monoclinic MgCu₂SnSSe₃ [Cm, #8] | DFT (PBEsol) | softest optical mode frequency at q = 0 (negative if unstable): 54.69 cm⁻¹
orthorhombic ordered GaP₀.₂₅As₀.₂₅Sb₀.₅ [Pmm2, #25] | DFT (PBEsol) (remark: without LO-TO splitting) | highest optical phonon frequency at Γ: 324 cm⁻¹
KAsF4 [C2], -0.75% biaxial strain in the (001) plane | GW (G0W0 from r2SCAN) | theoretical smallest valence-to-conduction band gap at the same k-point: 8.613 eV
rhombohedral MgHg₆Te₇ [R3m, #160], +0.8% uniaxial deformation along [0001] | DFT (PBEsol) (remark: without LO-TO splitting) | highest optical phonon frequency at Γ: 251 cm⁻¹
rhombohedral YFeB₂O₆ [R-3, #148] | HSE06 hybrid DFT (remark: not the ground state) | softest optical mode frequency at q = 0 (negative if unstable): 146.5 cm⁻¹
Sr2Ca4Te5Se [C2/m] | r2SCAN meta-GGA | E_form: -2.0 eV atom⁻¹
tetragonal Ga₄N₃P [I-42m, #121] | MACE-MPA-0 (machine-learned potential) | E_form: -0.3 eV atom⁻¹
Ti4C2GeAl [P-6m2] | DFT (PBEsol) | theoretical band gap: 0.0 eV
tetragonal AgZn₂GaSe₄ [I-42m, #121], +1.2% uniaxial deformation along [110] | HSE06 hybrid DFT | mean atomic volume: 24 Å³/atom
rhombohedral B₇N₆Sb [R3m, #160] | HSE06 hybrid DFT | E_form: -0.6 eV atom⁻¹
tetragonal Fe₂RuGa₃ [P4/mmm, #123] | AM05 | D(E) averaged from about 0.2 eV below to about 0.2 eV above E_F: 0.996 states/eV per atom | DOS spin polarization near E_F: -55.04 % | maximum local spin moment: 0.856 Bohr magnetons
rhombohedral Sr₂PtCu₃ [R-3m, #166], cell parameters taken from Sr₂PtPd₃ | DFT (PBEsol) | out-of-plane (c-axis) ρλ product: 18.31 10⁻¹⁶ Ω m²
trigonal ordered SnS₀.₅Se₁.₅ [P-3m1, #164] | HSE06 hybrid DFT (remark: doubtful: it includes the strain energy of another functional's geometry) | E_form: -0.4 eV atom⁻¹
monoclinic ordered Cu₂HgSi₀.₅Ge₀.₅S₄ [Pm, #6] | r2SCAN meta-GGA | electron effective mass: 0.14 mₑ
orthorhombic Ti₃GaC [Cmcm, #63], -1.6% uniaxial deformation along [001] | DFT (PBEsol) (remark: without LO-TO splitting) | highest optical phonon frequency at Γ: 649 cm⁻¹
SnZnS2 [R3m] | DFT-LDA | E_form: -0.5 eV atom⁻¹